According to r2SCAN, orthorhombic NbHfCe2N5 [Cmc21] has a mean Bader charge (Ce) of 1.87 e, a mean Bader charge (Hf) of 2.32 e, a mean Bader charge (Nb) of 2.28 e and a mean Bader charge (N) of -1.67 e. According to r2SCAN, tetragonal CuPt2Rh [P4/mmm] has a mean Bader charge (Rh) of 0.10 e, a mean Bader charge (Pt) of -0.27 e and a mean Bader charge (Cu) of 0.45 e. At the r2SCAN+rVV10 level, orthorhombic Hg2AsCl [Pmma] shows a mean Bader charge (Hg) of 0.35 e, a mean Bader charge (As) of -0.07 e and a mean Bader charge (Cl) of -0.63 e. At the r2SCAN level, rhombohedral Sc6AuO12 [R-3] shows a mean Bader charge (Au) of 1.75 e, a mean Bader charge (Sc) of 2.12 e and a mean Bader charge (O) of -1.20 e. At the r2SCAN+rVV10 level, triclinic C44H30N4 [P-1] shows a mean Bader charge (C) of 0.06 e, a mean Bader charge (H) of 0.09 e and a mean Bader charge (N) of -1.28 e. At the r2SCAN level, SrCaIr4 [F-43m] shows a mean Bader charge (Sr) of 1.32 e, a mean Bader charge (Ca) of 1.39 e and a mean Bader charge (Ir) of -0.68 e. According to r2SCAN, monoclinic MoWCe2N6 [P21/c] has a mean Bader charge (Ce) of 2.08 e, a mean Bader charge (W) of 2.50 e, a mean Bader charge (Mo) of 2.21 e and a mean Bader charge (N) of -1.48 e. At the r2SCAN+rVV10 level, Pd3V2S8 [P-3m1] shows a mean Bader charge (Pd) of 0.37 e, a mean Bader charge (V) of 1.55 e and a mean Bader charge (S) of -0.53 e. According to r2SCAN, tetragonal Fe5Ta4Ti [P4/mmm] has a mean Bader charge (Ti) of 1.27 e, a mean Bader charge (Ta) of 0.83 e and a mean Bader charge (Fe) of -0.92 e. At the r2SCAN level, tetragonal Ga2AgLa5 [I4/mcm] shows a mean Bader charge (La) of 0.95 e, a mean Bader charge (Ag) of -1.81 e and a mean Bader charge (Ga) of -1.48 e. At the r2SCAN+rVV10 level, tetragonal GdKSe4 [P4/nbm] shows a mean Bader charge (K) of 0.81 e, a mean Bader charge (Gd) of 1.82 e and a mean Bader charge (Se) of -0.66 e. According to r2SCAN, Ni5AlAs2 [Immm] has a mean Bader charge (Ni) of -0.29 e, a mean Bader charge (Al) of 1.75 e and a mean Bader charge (As) of -0.14 e. At the r2SCAN level, hexagonal In3Mg2Sr [P63/mmc] shows a mean Bader charge (Sr) of 1.28 e, a mean Bader charge (Mg) of 1.28 e and a mean Bader charge (In) of -1.28 e. According to r2SCAN+rVV10, rhombohedral PtSiBi [R-3m] has a mean Bader charge (Pt) of -1.72 e, a mean Bader charge (Si) of 1.34 e and a mean Bader charge (Bi) of 0.38 e. At the r2SCAN level, tetragonal NiLaP [I41md] shows a mean Bader charge (La) of 1.55 e, a mean Bader charge (Ni) of -0.32 e and a mean Bader charge (P) of -1.23 e. According to r2SCAN+rVV10, Cs5Rb3Cl8 [R-3m] has a mean Bader charge (Cs) of 0.85 e, a mean Bader charge (Rb) of 0.86 e and a mean Bader charge (Cl) of -0.85 e.